tetragonal MgCdF4 (magnesium cadmium fluoride) (space group I4_1md, tetragonal) / r2SCAN+D4 / relative permittivity εr (electronic contribution, averaged over directions) 2.206 / long-wavelength refractive index n∞ averaged over polarisation directions 1.485 / birefringence n∥ − n⊥ relative to the optic axis 0.027
cubic Fr2TlInBr6 (francium thallium indium bromide) (space group Fm-3m, cubic) / DFT (PBEsol) / relative permittivity εr (electronic contribution, averaged over directions) 4.346 / long-wavelength refractive index n∞ averaged over polarisation directions 2.085 / birefringence n∥ − n⊥ relative to the optic axis 0.000
orthorhombic Li4Mg2Cd2BiSb3 (space group Fmm2, orthorhombic) / DFT (PBEsol) (remark: doubtful) / relative permittivity εr (electronic contribution, averaged over directions) 12.80 / long-wavelength refractive index n∞ averaged over polarisation directions 3.578
β-GaN / DFT (PBEsol) / relative permittivity εr (electronic contribution, averaged over directions) 5.942 / long-wavelength refractive index n∞ averaged over polarisation directions 2.438 / birefringence n∥ − n⊥ relative to the optic axis 0.000 [lab value: electronic permittivity 5.35 (zinc blende, single crystal, 300 K), refractive index 2.5 (zincblende, at 413 nm)]
orthorhombic Pb2CdS3 (lead cadmium sulfide) (space group Immm, orthorhombic) / SG4 (remark: doubtful) / relative permittivity εr (electronic contribution, averaged over directions) 14.41 / long-wavelength refractive index n∞ averaged over polarisation directions 3.796
K2SCl4IBr (space group I4) / DFT (r2SCAN) / relative permittivity εr (electronic contribution, averaged over directions) 4.004 / long-wavelength refractive index n∞ averaged over polarisation directions 2.001
cubic Hf-Au-Al compound HfAuAl (space group F-43m, cubic) / DFT (PBEsol) (remark: doubtful) / relative permittivity εr (electronic contribution, averaged over directions) 21.27 / long-wavelength refractive index n∞ averaged over polarisation directions 4.612
CsK3AuCl3 (space group Pm-3m) / DFT (LDA) / relative permittivity εr (electronic contribution, averaged over directions) 2.901 / long-wavelength refractive index n∞ averaged over polarisation directions 1.703 / birefringence n∥ − n⊥ relative to the optic axis 0.000
rhombohedral MgCd4S2Se3 (space group R3m, rhombohedral), -1.5% strain applied along the [0001] axis / DFT (PBEsol) (remark: doubtful) / relative permittivity εr (electronic contribution, averaged over directions) 6.697 / long-wavelength refractive index n∞ averaged over polarisation directions 2.588
monoclinic ZnC4H4S4 (space group C2, monoclinic) / r2SCAN+D3(BJ)-ATM / relative permittivity εr (electronic contribution, averaged over directions) 3.527 / long-wavelength refractive index n∞ averaged over polarisation directions 1.878
hexagonal CsScTe2 (cesium scandium telluride) (space group P6_3/mmc, hexagonal) / DFT (LDA) (remark: doubtful) / relative permittivity εr (electronic contribution, averaged over directions) 8.941 / long-wavelength refractive index n∞ averaged over polarisation directions 2.990
trigonal MgZn7S2O6 (space group P3m1, trigonal) / DFT (PBEsol) (remark: doubtful) / relative permittivity εr (electronic contribution, averaged over directions) 5.102 / long-wavelength refractive index n∞ averaged over polarisation directions 2.259
orthorhombic TlCu2NbS4 (thallium copper niobium sulfide) (space group Ama2, orthorhombic) / DFT (PBEsol) / relative permittivity εr (electronic contribution, averaged over directions) 7.574 / long-wavelength refractive index n∞ averaged over polarisation directions 2.752
monoclinic AuBO2 (space group Cc, monoclinic), constrained to the AgBO2 lattice / DFT (r2SCAN) (remark: doubtful) / relative permittivity εr (electronic contribution, averaged over directions) 4.354 / long-wavelength refractive index n∞ averaged over polarisation directions 2.087
monoclinic Li2LaLuTe4 (lithium lanthanum lutetium telluride) (space group P2/m, monoclinic) / DFT (PBEsol) (remark: doubtful) / relative permittivity εr (electronic contribution, averaged over directions) 8.996 / long-wavelength refractive index n∞ averaged over polarisation directions 2.999
rhombohedral NaSnP (sodium tin phosphide) (space group R3m, rhombohedral) / DFT (PBEsol) (remark: doubtful) / relative permittivity εr (electronic contribution, averaged over directions) 10.81 / long-wavelength refractive index n∞ averaged over polarisation directions 3.288
rhombohedral SrBiSbSnO6 (space group R3, rhombohedral) / DFT (PBEsol) / relative permittivity εr (electronic contribution, averaged over directions) 5.679 / long-wavelength refractive index n∞ averaged over polarisation directions 2.383 / birefringence n∥ − n⊥ relative to the optic axis -0.098
trigonal Ca2SeF2 (space group P-3m1, trigonal) / DFT (PBEsol) / relative permittivity εr (electronic contribution, averaged over directions) 3.733 / long-wavelength refractive index n∞ averaged over polarisation directions 1.932 / birefringence n∥ − n⊥ relative to the optic axis -0.130
monoclinic Ag2Li2ZrO4 (silver lithium zirconium oxide) (space group C2/m, monoclinic) / DFT (PBEsol) / relative permittivity εr (electronic contribution, averaged over directions) 5.239 / long-wavelength refractive index n∞ averaged over polarisation directions 2.289
ilmenite-type LiNbO3 (space group R-3, rhombohedral), +1% (0001) biaxial strain / AM05 / relative permittivity εr (electronic contribution, averaged over directions) 4.476 / long-wavelength refractive index n∞ averaged over polarisation directions 2.116 / birefringence n∥ − n⊥ relative to the optic axis -0.448 [lab value: unstrained LiNbO3 (R3c): electronic permittivity 4.5 (single crystal, at 1060 nm, square of refractive index at 1.06 um), refractive index 2.29 (at 633 nm, zero field), size of the birefringence 0.09 (single crystal, at 589 nm)]
Rb3TlCl4 (space group I4/mmm) / DFT (PBEsol) / relative permittivity εr (electronic contribution, averaged over directions) 2.882 / long-wavelength refractive index n∞ averaged over polarisation directions 1.698 / birefringence n∥ − n⊥ relative to the optic axis -0.029
monoclinic Ca2SiSe2S2 (space group Cc, monoclinic) / DFT (r2SCAN) / relative permittivity εr (electronic contribution, averaged over directions) 4.994 / long-wavelength refractive index n∞ averaged over polarisation directions 2.235
tetragonal Cs6Au4BrCl (space group I4/mmm, tetragonal) / DFT (PBEsol) / relative permittivity εr (electronic contribution, averaged over directions) 4.738 / long-wavelength refractive index n∞ averaged over polarisation directions 2.177 / birefringence n∥ − n⊥ relative to the optic axis -0.104
monoclinic FrKBrCl (space group P2/m, monoclinic) / DFT (PBEsol) / relative permittivity εr (electronic contribution, averaged over directions) 2.639 / long-wavelength refractive index n∞ averaged over polarisation directions 1.624